First-principles data

AlTe in P6<sub>3</sub>/mmc by PET-OMat-S (machine-learned potential) (remark: doubtful: it includes the strain energy of another functional's geometry) => formation energy -0.16 eV/atom
Y2PdAg in Amm2 by PBEsol => formation energy -0.61 eV/atom
CdZn3SnO6 in R3m by r²SCAN => formation energy -1.49 eV/atom
LaPO<sub>3</sub> in R3m by AM05 (remark: doubtful: it includes the strain energy of another functional's geometry) => formation energy -2.59 eV/atom